## F₄OV₂ [C2/c, monoclinic]
HSE06 results
sizes of the largest moments within atomic spheres (V): 1.46 μB
sizes of the largest moments within atomic spheres (O): 0.17 μB

## Cl₆InNiTl [P312, trigonal]
HSE06 results
sizes of the largest moments within atomic spheres (Ni): 1.69 μB

## O₄TiW [P2/m, monoclinic]
HSE06 results
sizes of the largest moments within atomic spheres (W): 0.75 μB

## Sr₂Cr₂F₁₀·H₂O [Cmce, orthorhombic]
HSE06 results
sizes of the largest moments within atomic spheres (Cr): 2.42 μB